Simulation summary

We ran PBEsol on Co1 Fe5 Ni1 (R3m) ((10-10)-plane biaxial strain: +1.5%) (remark: doubtful: the cells may be in different spin or electronic states, so their differences needn't come from the stated change) and found that its magnetic moment is 0.71 μB/atom.
When Cd2 S3 Sn1 (Immm) is calculated with PBEsol, the formation energy is -0.50 eV/atom.
We ran PBEsol on In3Ga2NSb4 (Imm2) and found that its density of states within about 0.2 eV of the Fermi level is 0.169 states/eV per atom.
We ran MACE-MPA-0 (machine-learned potential) on Ga2 V1 (P6_222) (remark: without LO-TO splitting) and found that its highest zone-center phonon is 228 cm-1.
We ran LDA on Hf1 P2 Sb2 Zr3 (P3m1) ((10-10)-plane biaxial strain: -1.5%) and found that its density of states within about 0.2 eV of the Fermi level is 0.247 states/eV per atom.
We ran LDA on Ir3 Mn1 O8 (R-3m) (+2% [11-20] uniaxial strain, lateral dimensions fixed) and found that its computed band gap is 0.00 eV.
We ran HSE06 on Ca1 Cu1 Fe1 P2 (I-4m2) (remark: not the ground state) and found that its computed band gap is 0.00 eV.
We ran LDA on Al1 As3 Ga4 N2 (R3m) (5 GPa) and found that its density of states within about 0.2 eV of the Fermi level is 0.065 states/eV per atom.